Computed values

According to PBEsol ΔSCF on r²SCAN geometries, a Ti atom (bonded to 5 N at 2.06 to 2.12 Å; 2.2 Å from the defect's centre; 2.1 Å into the electrode from the electrode's outer plane) at an N vacancy (4.2 Å into the electrode from the electrode's outer plane) in a stack of m-HfO$_{2}$(010) with TiN(001) top and bottom electrodes (remark: atoms' shifts narrowly missed their lab check; one small model of the interface; the stack has a lower, rebuilt form) has a core-level Ti 2p3/2 binding energy (from the Fermi level, calibrated to one measured line) of 455.14 eV, a core-level Ti 2p binding-energy shift (relative to the mean line inside the electrode without the defect) of -0.38 eV, an initial-state part of the Ti 2p shift (relative to the mean line inside the electrode without the defect) of -0.45 eV and a final-state (screening) part of the Ti 2p shift (relative to the mean line inside the electrode without the defect) of 0.07 eV.
According to r²SCAN, (Mg, W)-codoped GaN in the rocksalt structure (6.25% and 2.08% of cation sites, respectively) (stress-free, one quasi-random Ga44Mg3WN48 cell) (remark: not checked against measurements) has a lattice constant a of 4.232 Å.